crystal  symmetry  method  remark  phonon-limited resistivity at 373 K (along a) [μΩ cm]  phonon-limited resistivity at 373 K (along c) [μΩ cm]  phonon-limited resistivity at 373 K (averaged over directions) [μΩ cm]
Au1 Ni2 Sn4  R3̄m  r2SCAN + Boltzmann transport  this method missed its lab check  10.1  24.6  12.5